Calculated properties

reaction Cu(P(CH3)3)(Cp)* + H* → Cu(P(CH3)3)* + CpH* on Al-terminated θ-CuAl2(001) precovered with 16.4 H per nm², in-plane cell area 1.83 nm² | rev-vdW-DF2 (remark: the barrier may be too high, as the path starts above the reactants' lowest state; the surface itself rearranges; the layer rearranges into a higher form than its reference, and a lower one may exist; may include a further rebuilding of the surface; DFT didn't follow the whole path) | Cu-C distance in the transition state (breaking bond) 2.12 Å | C-H distance in the transition state (forming bond) 3.13 Å | magnitude of the transition state's imaginary frequency (rigid slab) 23 cm-1 | zero-point correction to the forward barrier -0.05 eV